DFT-r2SCAN gives Sn5C3Ge2 [I-4m2] (remark: without LO-TO splitting) a highest zone-center phonon of 532 cm⁻¹.
DFT-r2SCAN gives black orthorhombic CsPbI3 (ε_[100] = -2.4%, uniaxial) (remark: without LO-TO splitting) a highest zone-center phonon of 116 cm⁻¹.
DFT-r2SCAN predicts that Ti2Mo2C3 [C2/m] (remark: without LO-TO splitting) has a highest zone-center phonon of 725 cm⁻¹.
HISS+SOC predicts that RuPd3 [Pm-3m] (remark: without LO-TO splitting) has a highest zone-center phonon of 225 cm⁻¹.
DFT-PBEsol predicts that K5AuAs2 [R-3m] (remark: without LO-TO splitting) has a highest zone-center phonon of 197 cm⁻¹.
DFT-r2SCAN gives In2Se5 [I4/m] (remark: without LO-TO splitting) a highest zone-center phonon of 243 cm⁻¹.
LC-ωPBE gives HfSn2O6 [P-31m] (remark: without LO-TO splitting) a highest zone-center phonon of 759 cm⁻¹.
DFT-r2SCAN predicts that YLuO3 [R32] (remark: without LO-TO splitting) has a highest zone-center phonon of 600 cm⁻¹.
rev-vdW-DF2 predicts that Sn2PtSSe5 [P3m1] (P = 4 GPa) (remark: without LO-TO splitting) has a highest zone-center phonon of 297 cm⁻¹.
DFT-PBEsol predicts that Cd2Hg3S2Te3 [R3m] (remark: without LO-TO splitting) has a highest zone-center phonon of 278 cm⁻¹.
DFT-r2SCAN predicts that Nb2AsP [Pc] ([100]–[010] shear strain: +1.8%) (remark: without LO-TO splitting) has a highest zone-center phonon of 366 cm⁻¹.
DFT-r2SCAN gives Co3Cu [P4/mmm] (remark: without LO-TO splitting) a highest zone-center phonon of 281 cm⁻¹.
DFT-HSE06 gives Pt2CoIn [P4/mmm] (using the Pt2AuIn cell parameters) (remark: without LO-TO splitting) a highest zone-center phonon of 173 cm⁻¹.
DFT-PBEsol gives BaAgSn [P-6m2] (remark: without LO-TO splitting) a highest zone-center phonon of 133 cm⁻¹.
DFT-r2SCAN gives Sr3BiO [Pm-3m] (remark: without LO-TO splitting) a highest zone-center phonon of 250 cm⁻¹.
PET-OMAD-S (machine-learned potential) gives Mg2CdZnTe4 [P-4m2] (remark: without LO-TO splitting) a highest zone-center phonon of 284 cm⁻¹.
EAM (force field) gives MgCuAl [Imma] (remark: without LO-TO splitting) a highest zone-center phonon of 361 cm⁻¹.
DFT-HSE06 predicts that HfTiCoNi [Amm2] (remark: without LO-TO splitting) has a highest zone-center phonon of 251 cm⁻¹.
rVV10 gives Cu2CrBr6 [R-3] (using the Cu2MoBr6 cell parameters) (remark: without LO-TO splitting) a highest zone-center phonon of 225 cm⁻¹.
PET-OMat-S (machine-learned potential) predicts that Ca5NbO6 [C2/m] (ε_[100] = +2.4%, uniaxial) (remark: without LO-TO splitting) has a highest zone-center phonon of 425 cm⁻¹.
PET-OMat-S (machine-learned potential) gives CsCl-type TiCo (+3% biaxial strain parallel to (110)) (remark: without LO-TO splitting) a highest zone-center phonon of 219 cm⁻¹.
DFT-HSE06 gives IrRh2Zn [Cmmm] (remark: without LO-TO splitting) a highest zone-center phonon of 245 cm⁻¹.
PET-OMat-S (machine-learned potential) gives Pb2GeSi7 [Imm2] (remark: without LO-TO splitting) a highest zone-center phonon of 450 cm⁻¹.
HSE06+D3(BJ) predicts that W4S5Se3 [P3m1] (at 0.5 GPa) (remark: without LO-TO splitting) has a highest zone-center phonon of 464 cm⁻¹.